Calculated properties

At the r²SCAN+rVV10 level, K3Cu3Se2S (space group Pmmn) shows a calculated E_gap of 0.9 eV. At the r²SCAN+rVV10 level, antiperovskite Ca3TlN shows a calculated E_gap of 0.0 eV. According to GW (G0W0 from HSE06), rutile SnO2 (space group P42/mnm, No. 136) (start: HSE06) has a calculated E_gap of 3.9 eV. When SnO2 (P42/mnm) is measured, the band gap is 3.6 eV (n-type). At the r2SCAN level, orthorhombic intermetallic CaNdNi2 (space group Pmma, No. 51) (remark: 4f levels left out) shows a calculated E_gap of 0.0 eV.